YCuIn (P63/mmc) was studied in MACE-MPA-0 (machine-learned potential) (remark: without LO-TO splitting), where its highest phonon wavenumber at q = 0 (without LO–TO splitting) equals 161 cm⁻¹.
Within MACE-MPA-0 (machine-learned potential), Al1 B3 N3 P1 (R3m, No. 160) (remark: without LO-TO splitting) is found to have a highest phonon wavenumber at q = 0 (without LO–TO splitting) of 1083 cm⁻¹.
Au1 Pt6 Sb1 (Fm-3m, No. 225) was studied in DFT-HSE06 (remark: without LO-TO splitting), where its highest phonon wavenumber at q = 0 (without LO–TO splitting) equals 182 cm⁻¹.
Within SOGGA, ordered In$_{0.5}$Al$_{0.5}$P$_{0.25}$Sb$_{0.75}$ (P3m1, No. 156) (remark: without LO-TO splitting) is found to have a highest phonon wavenumber at q = 0 (without LO–TO splitting) of 409 cm⁻¹.
ordered Sn$_{0.5}$Ge$_{1.5}$C (P3m1, No. 156) (biaxially strained by +0.8% in the (0001) plane) was studied in DFT-PBEsol (remark: without LO-TO splitting), where its highest phonon wavenumber at q = 0 (without LO–TO splitting) equals 640 cm⁻¹.
ordered PbS$_{0.25}$Se$_{0.5}$Te$_{0.25}$ (P2/m, No. 10) (biaxially strained by +1.6% in the (001) plane) was studied in PET-OMat-S (machine-learned potential) (remark: without LO-TO splitting), where its highest phonon wavenumber at q = 0 (without LO–TO splitting) equals 152 cm⁻¹.
Within DFT-HSE06, Ag1 Li1 O4 Sr2 (P4/mmm, No. 123) (remark: without LO-TO splitting) is found to have a highest phonon wavenumber at q = 0 (without LO–TO splitting) of 602 cm⁻¹.
As1 Nb2 P2 Ta1 (Imm2, No. 44) was studied in PET-OMAD-S (machine-learned potential) (remark: without LO-TO splitting), where its highest phonon wavenumber at q = 0 (without LO–TO splitting) equals 379 cm⁻¹.
Within DFT-PBEsol, AgAlTe2 (Pmn21) (+0.8% biaxial strain in the (100) plane) (remark: without LO-TO splitting) is found to have a highest phonon wavenumber at q = 0 (without LO–TO splitting) of 347 cm⁻¹.
Within optB88-vdW, theta-TaN (P-6m2) (+1.5% biaxial strain in the (10-10) plane) (remark: without LO-TO splitting) is found to have a highest phonon wavenumber at q = 0 (without LO–TO splitting) of 503 cm⁻¹.
Within DFT-PBEsol, Ga1 Pt4 Sn1 (P4/mmm, No. 123) (remark: without LO-TO splitting) is found to have a highest phonon wavenumber at q = 0 (without LO–TO splitting) of 247 cm⁻¹.
Within DFT-PBEsol, La1 Y1 (P-6m2, No. 187) (remark: without LO-TO splitting) is found to have a highest phonon wavenumber at q = 0 (without LO–TO splitting) of 97 cm⁻¹.